First-principles data

the (110) Ba2LaAgTi4O12 surface (space group I4/mmm) was studied in r²SCAN, where its surface energy γ equals 1.18 J/m².

AlSi2As (space group P3m1) was studied in r²SCAN, where its magnetic moment per atom equals 0.00 μB per atom.